Crystal; Symmetry; Case; Functional; Mean density of states in a window of roughly ±0.4 eV centred on E_F [states/eV per atom]
InAu6Sb; Pmm2; -; HSE03; 0.239
Au8Ag3Ga2; Cmmm; neutral Ga-on-Au antisite (9-fold site), 26-atom cell; DFT (r2SCAN); 0.315
Bi2MoTi5; I4/mmm; Ti-site Ta (14-fold site), sublattice concentration 1/20; HISS; 0.512
CV2; P-3m1; vanadium-site Ru, sublattice concentration 1/18; DFT (PBEsol); 0.585
Bi5PtSr8; I-4; neutral Sr interstitial, supercell of 28 atoms; DFT (PBEsol); 0.118
Al3Ir; P63/mmc; Ir-site Hf, doped with 5.56% hafnium; DFT (PBEsol); 0.229
MoTa2N3; P-62m; neutral missing Mo atom, supercell of 36 atoms; DFT (r2SCAN); 0.270
Zn3Al; P4/mmm; Ag substituting for Zn (next to 4 Al and 8 Zn), 1 in 24; AM05; 0.295